First-principles data

## MgLaPtGe2 (space group I-4m2, No. 119), neutral La vacancy, 25-atom host supercell, chemical potentials taken from the elemental phases
PBEsol results
formation enthalpy: 4.4 eV

## Zr2Ta3WC6 (space group P-3m1, No. 164), neutral interstitial O, 36-atom host supercell, chemical potentials taken from the elemental phases
r2SCAN results
formation enthalpy: 1.1 eV

## Ga3AlTeSe3 (space group P3m1, No. 156), neutral Al vacancy (next to 1 Ga and 3 Te), 64-atom host supercell, chemical potentials taken from the elemental phases
PET-OMat-S+D3(BJ) (machine-learned potential) results
formation enthalpy: 1.8 eV

## Sc6PtSe2 (space group P-62m), neutral Se interstitial, 27-atom cell, from the pure elements
PET-OMat-S (machine-learned potential) results
formation enthalpy: -0.1 eV

## Sr6CSeCl6 (space group P4/mmm, No. 123), neutral C-on-Cl antisite defect (site 1 of 3), 28-atom host supercell, chemical potentials taken from the elemental phases
PET-OMat-S (machine-learned potential) results
formation enthalpy: 7.6 eV

## TiRhCo2 (space group P4/mmm, No. 123), neutral Ti vacancy, 32-atom host supercell, chemical potentials taken from the elemental phases
SevenNet-0 (machine-learned potential) results
formation enthalpy: 2.9 eV

## Z phase (NbCrN), neutral N-on-Cr antisite defect, 24-atom host supercell, chemical potentials taken from the elemental phases
MACE-MPA-0 (machine-learned potential) results
formation enthalpy: 1.5 eV

## La2BiTe (space group I4_1/amd, No. 141), neutral La interstitial, 32-atom host supercell, chemical potentials taken from the elemental phases
r2SCAN+SOC results
remark: doubtful: it includes the strain energy of another functional's geometry
formation enthalpy: 4.0 eV